First-principles data

We ran r²SCAN on Mn₅As (space group Cmmm) and found that its E_form is -0.10 eV/atom.

We ran r²SCAN on MgZr₄InC₂ (space group P6̄m2) and found that its E_form is -0.68 eV/atom.

When K2Se (cubic, Fm-3m) is measured, the formation enthalpy is -375 kJ/mol, or -1.3 eV/atom. When K₂Se (dipotassium selenide) (space group Pnma) is calculated with r²SCAN+rVV10, the E_form is -1.29 eV/atom.

We ran r²SCAN on Pd₆AlTe (space group P4/mmm) and found that its E_form is -0.40 eV/atom.